the reaction C2* → 2 C* on Al/Ni-terminated NiAl(110) / harmonic transition-state theory on r²SCAN+rVV10//rev-vdW-DF2 (remark: the same calculation in rev-vdW-DF2 missed its lab check on barriers; a much lower path may exist) / log10 of the rate constant of the forward reaction in s⁻¹ at 200 °C -8.0 / log10 of the rate constant of the forward reaction in s⁻¹ at 300 °C -4.3 / log10 of the rate constant of the forward reaction in s⁻¹ at 400 °C -1.7 / log10 of the reverse rate coefficient in s⁻¹ per surface site at 300 °C, for unit coverages of the reacting species -2.5
Si(111):F with one F per top Si, etch step (*Si)3Si• + Br2(g) → (*Si)3SiBr + Br(g) (the dangling bond taking Br from Br2), 1.15 nm² slab cell / HSE06-D3(BJ)//r²SCAN+rVV10 with a ωB97M-V cluster correction (remark: r2SCAN+rVV10 missed its lab check on barriers; no saddle was found; semilocal DFT tends to lower or remove radicals' barriers; the barrier from the intact adsorbed state is unknown) / overall energy barrier, desorption included (largest energy rise from any state to any later state) 0.07 eV
unsupported (110) nanosheet comprising 8 cationic layers of m-HfO<sub>2</sub> (P21/c), surface loading of 1 HF for every 38 Å² of each face / r²SCAN on r²SCAN+rVV10 geometries (remark: not checked against measurements) / surface energy (mean of both faces, relative to the crystal and free HF at 0 K) 0.57 J/m^2 / excess energy over the bulk monoclinic (P21/c) polymorph and free HF molecules at 0 K 169.1 meV per cation / mean HF uptake energy per molecule, relative to the adsorbate-free film (negative if downhill) -2.577 eV
rutile TiO2 with 4 Al for Ti and 2 O vacancies in 8 formula units, lowest arrangement found, stress-free, space group P1 / r²SCAN+rVV10 (remark: not checked against measurements; the rutile cell is probably only metastable) / oxygen character of the valence-band-edge states 0.98 / Ti character of the CBM 0.90 / O character of the CBM 0.08
interstitial N<sub>2</sub> in a-InGaZnO with In:Ga:Zn = 3:1:2, charge 0, as an N2 molecule, with N bonded to Zn at 2.18 Å, and N bonded to Zn at 2.28 Å / DFT-r2SCAN (remark: a learned potential made the glass) / length of the N-N bond 1.102 Å / highest harmonic vibrational frequency of the defect atoms (host fixed) 2288 1/cm / ⟨q<sub>Bader</sub>⟩ of those N atoms -0.08 e
gaseous GaO, name: gallium monoxide / ωB97X-D3(BJ) / gallium–oxygen distance 1.711 Å
SiGe (space group F-43m) doped with Bi to 1.5×10²¹ cm⁻³ (6.25% substitution of Ge), ordered alloy supercell, periodic charge-neutral doping, pristine r2SCAN lattice constants, SOC not included / TASK on r²SCAN geometries (remark: not checked against measurements; the sampled k-points may miss some valleys) / E<sub>F</sub> − E<sub>C</sub> (undoped host with the same number of electrons in jellium) 0.376 eV
otherwise clean GaP(001)-2×4 with mixed dimers, reaction H* + H* → H2(g) (recombinative desorption) at the two atoms of one dimer (Ga-H and P-H), 2.36 nm² cell / transition-state theory on RPBE//r²SCAN+rVV10 (remark: r2SCAN+rVV10 missed its lab check on barriers; a higher saddle may lie on the way; the surface rearranged as it relaxed) / log10(k/s⁻¹) at 400 °C 3.7 / log10(k/s⁻¹) at 550 °C 5.4 / log10(k/s⁻¹) at 700 °C 6.6
gas-phase dissociation P(iPr)Cl2 → PCl2 + iPr / ωB97M-V//ωB97X-D3(BJ) (remark: not checked against measurements) / ΔE<sub>diss</sub>(0 K) 2.83 eV
clean (0001) surface of ruthenium, reaction PhCOOH → C7H5O2* + H* (by O-H scission; PhCOOH = benzoic acid), in-plane cell area 1.01 nm² / optB88-vdW//r²SCAN+rVV10 (remark: r2SCAN+rVV10 missed its lab check on barriers) / barrier height measured from the adsorbed state 0.51 eV / E<sub>TS</sub> − E(separated reactants) -2.07 eV
OCHNCH(O)CO(ads) on Cu(111) / r²SCAN+rVV10//rev-vdW-DF2 (remark: the same calculation in rev-vdW-DF2 missed its lab check; some starts fell apart, so it may be short-lived) / reaction energy of formation from gaseous H<sub>2</sub>O, CH<sub>4</sub>, NH<sub>3</sub> and H<sub>2</sub> 6.40 eV
dissociative electron capture by gaseous CH<sub>2</sub>FCHF to form atomic fluorine and CH<sub>2</sub>FCH⁻ (a loose cluster of fragments), parent molecule: 1,2-difluoroethyl radical / r²SCAN-D4//ωB97X-D3(BJ) (remark: not checked against measurements) / thermochemical onset at 0 K 3.18 eV
freestanding (110)-oriented cubic Fm-3m ZrO<sub>2</sub> thin film with a thickness of 5 cation layers, clean surface, symmetry-constrained / one-shot HSE06 on r²SCAN+rVV10 orbitals and geometries (remark: this method missed its lab check; keeps its phase only while its symmetry is held; the k-mesh can miss a band edge) / E<sub>vac</sub> − E<sub>VBM</sub>(bulk) averaged over both surfaces 6.32 eV
gas-phase reaction AgCp → Ag + Cp / a collision-limit estimate on PBE0-D3(BJ) (remark: not checked against measurements) / log10 of an upper bound on the high-pressure rate constant in s⁻¹ at 200 °C 0.5 / log10 of an upper bound on the high-pressure rate constant in s⁻¹ at 300 °C 3.3 / log10 of an upper bound on the high-pressure rate constant in s⁻¹ at 400 °C 5.2
gaseous MoCpCl2⁺, triplet, cation of: dichloro(cyclopentadienyl)molybdenum / ωB97X-D3(BJ) / Hirshfeld charge q(Mo) 0.71 e / q<sub>Hirshfeld</sub>(Cp) 0.45 e / net charge on each Cl atom from Hirshfeld population analysis -0.08 e / Mo Hirshfeld spin population 1.69 / Hirshfeld spin population on the Cp ligand 0.09 / Hirshfeld atomic spin population of each Cl 0.11
amorphous Si<sub>2</sub>N<sub>2</sub>O slab bearing NH<sub>2</sub> (1.7 nm⁻²), OH (3.4 nm⁻²) and NH (3.4 nm⁻²), reaction Ge2H6 → Ge2H5* + H* (with the H going to the surface's N or O, opening one of the surface's Si-N bonds), in-plane cell area 1.18 nm² / optB88-vdW//r²SCAN+rVV10 (remark: not checked against measurements; its edge-sharing tetrahedra may be unusually reactive; one patch of a glass that a learned potential made; the slab has a lower form) / energy of the adsorbed products relative to the separated reactants -0.18 eV
SiMe3(NMe2) adsorbed on α-quartz SiO2(0001) with 9.7 geminal silanols per nm², coverage 0.70 per nm², intact / r²SCAN+rVV10 / deformation energy of the surface 0.56 eV / adsorbate distortion energy 0.06 eV / adsorbate-slab interaction energy, excluding deformation energies -1.43 eV / E<sub>ads</sub>,nl (nonlocal dispersion part of the adsorption energy) -0.35 eV
H-covered 2×1 Si<sub>0.5</sub>Ge<sub>0.5</sub>(001) surface, reaction H* + H* → H2(g) (recombinative desorption) at the two atoms of one dimer (Si-H and Si-H), in-plane supercell area 2.46 nm² / ωB97M-V//r²SCAN+rVV10 (remark: not checked against measurements; one random arrangement of the alloy) / energy change of reaction, final state = separated products 2.35 eV / pre-desorption reaction energy (to adsorbed products) 2.27 eV / energy cost of desorbing the gaseous product from the surface 0.07 eV
the gas-phase dissociation GeH3(SiH3) → GeH2(SiH3) + H / ωB97M-V//ωB97X-D3(BJ) (remark: not checked against measurements) / ΔE<sub>diss</sub>(0 K) 3.44 eV
low-density a-InGaZnO<sub>4</sub> model with ρ = 5.53 g·cm⁻³, hydroxyl's O at interstitial H (charge +1) / HSE06 on r²SCAN geometries (remark: such values missed their lab check; a learned potential made the glass; some sites aren't minima in HSE06; some sites include a lasting rearrangement of the glass) / ¹⁷O C_Q magnitude (mean of the 5 sites with 2 In and 1 Zn neighbors) 5.20 MHz / size of the quadrupole coupling C_Q of ¹⁷O (mean over the 3 sites where it's bonded to 3 In) 5.45 MHz / ¹⁷O C_Q magnitude (mean of the 4 sites with 1 In and 1 Ga neighbors) 6.78 MHz / size of the quadrupole coupling C_Q of ¹⁷O (mean over the 3 sites where it's bonded to 1 In, 1 Ga and 1 Zn) 5.51 MHz
5-layer stack of WS2 in AbA CaC AbA BcB CaC stacking, stacking written from the bottom layer up, anion sites capitalized / optB86b-vdW (remark: not checked against measurements) / lattice parameter fixed to that of the isolated monolayer 3.168 Å / interlayer binding energy per unit area per interface 25.10 meV/Å^2 / out-of-plane potential difference (top minus bottom, in vacuum) -115.3 mV / vertical electric polarisation P_2D (upwards taken as positive) -1.021 pC/m
Zn-Ge co-doped wurtzite GaN with 4.17% Zn and 4.17% Ge on the cation sites, no applied stress, one SQS realization with cell contents Ga<sub>44</sub>Zn<sub>2</sub>Ge<sub>2</sub>N<sub>48</sub> / DFT (LDA) (remark: the same calculation in r2SCAN+rVV10 missed its lab check) / ε∞ (E ⊥ c) 5.70 / high-frequency relative permittivity ε<sub>∞</sub> along c 5.89
amorphous In-Ga-Zn oxide (In:Ga:Zn = 4:2:3), O atom (bonded to 2 In and 1 Ga; 3.27 Å from the defect) at interstitial H (charge -1; as H on metal; nearest metals Ga at 1.6 Å, Zn at 2.0 Å, In at 2.7 Å, Zn at 3.0 Å and Zn at 3.3 Å) / HSE06 on r²SCAN geometries (remark: such values missed their lab check; a learned potential made the glass; usually not the lowest form at this charge) / NQCC C_Q for ¹⁷O 5.57 MHz
monoclinic HfO<sub>2</sub>, space group P21/c, doped with erbium (6.25% of cation sites) and containing 1.56% compensating oxygen vacancies, lattice-matched to the polar phase's (111) plane under -2% biaxial strain, own minimum-energy orientation, cation disorder from a single Hf<sub>30</sub>Er<sub>2</sub>O<sub>63</sub> SQS / r²SCAN+rVV10 (remark: the monoclinic phase is strongly distorted) / mass density ρ 10.138 g/cm3 / effective polar-mode frequency 300 1/cm
the aqueous cleavage of the Ge-O bond of Ge(OH)3-OH by HF with H3O⁺, 3 further explicit waters, etchant at 1 mol/L, its parts already together, associative path / ωB97M-V/SMD//B3LYP-D4 (remark: this method missed its lab check) / electronic complexation energy (reactant complex minus separated reactants) -45.5 kJ/mol / electronic energy of the first saddle point (Ge–F bond making with H transfer) relative to the separated-reactant asymptote -38.0 kJ/mol / electronic energy of formation of the first intermediate (adduct) from the isolated reactants -55.0 kJ/mol / ΔE<sub>elec</sub> of the H-transfer transition state TS2 vs. separated reactants -52.0 kJ/mol / ΔE<sub>elec</sub> of INT2 (adduct) vs. separated reactants -75.9 kJ/mol / ΔE(IM3, adduct) relative to separated reactants -78.6 kJ/mol
Ag [#225], vacancy-mediated jump of one Ni solute atom into an adjacent vacant Ag site, migration path of 2.9 Å, initial-to-final site vector (0, 0.5, 0.5) in crystal coordinates / PBEsol + a wind-force scattering model (remark: the same calculation in r2SCAN missed its lab check; not relaxed in its magnetic state) / electron-wind parameter K = ρZ_wind for I ∥ jump vector, counted negative when the wind drives the atom along the electron flow -175 uOhm cm
the gas-phase dissociative ionization e⁻ + AsHCl2 → AsCl2⁺ + H + 2 e⁻ / B2GP-PLYP-D3(BJ)//ωB97X-D3(BJ) (remark: not checked against measurements) / thermochemical onset at 0 K 11.27 eV
ligand transfer from Al(CH3CH(CH2)CH3)3Cl* to RuCl3* giving Al(CH3CH(CH2)CH3)2Cl* and Ru(CH3CH(CH2)CH3)Cl3* on Al-terminated RuAl(100) / RPBE//rev-vdW-DF2 (remark: a bond is so stretched that an adsorbate may be little more than its pieces; the barrier may be far too high, as the path may not begin at the reactant's lowest pose; only an estimate, as no saddle converged) / E<sub>a</sub> relative to separately adsorbed reactants 1.38 eV
the gas-phase reaction BiH2(OtBu) → BiH + tBuOH / transition-state theory on ωB97M-V//PBE0-D3(BJ) (remark: not checked against measurements; the products need a change of spin) / log10 of the high-pressure-limit unimolecular rate constant k∞ in s⁻¹ at 200 °C -3.6 / log10 of the high-pressure-limit unimolecular rate constant k∞ in s⁻¹ at 300 °C -0.7 / log10 of the high-pressure-limit unimolecular rate constant k∞ in s⁻¹ at 400 °C 1.4
P42/nmc-phase Hf<sub>0.5</sub>Zr<sub>0.5</sub>O<sub>2</sub>(100) slab between two Si-terminated CoSi<sub>2</sub>(001) contacts held at the same potential, 8 cation planes thick, ordered alloy, clamped to the polar phase's lattice, pseudocubic indices, fourfold axis in the plane along the polar phase's long axis, fluorite-type CoSi2 strained to fit the film, abrupt single-domain model / LDA on r²SCAN+rVV10 geometries (remark: not checked against measurements; the electrode is strained by up to 5.1%; the film didn't stay uniform, so its phase and any polarization are only the starting ones) / energy difference ΔE with respect to the equivalent polar-film capacitor 43 meV per formula unit
Hf<sub>0.5</sub>Zr<sub>0.5</sub>O<sub>2</sub> in the tetragonal P42/nmc structure with B replacing 12.5% of the cations, charge-balanced by vacancies on 3.12% of the O sites, no applied stress, one SQS realization with cell contents Hf<sub>14</sub>Zr<sub>14</sub>B<sub>4</sub>O<sub>62</sub> / DFT (LDA) (remark: not checked against measurements; the tetragonal cell is distorted, and is tetragonal only on average; the cell is held, and may deform if free) / tr(ε<sub>∞</sub>)/3 5.11
CoCl<sub>2</sub>(10-14), reaction Co(HCOO)* + Cl* + HCOOH(g) → Co(HCOO)2* + HCl(g) at a top Co atom (originally bonded to 5 Cl), 1.49 nm² slab cell / rev-vdW-DF2//r²SCAN+rVV10 (remark: not checked against measurements) / reaction energy of the ligand's uptake 0.45 eV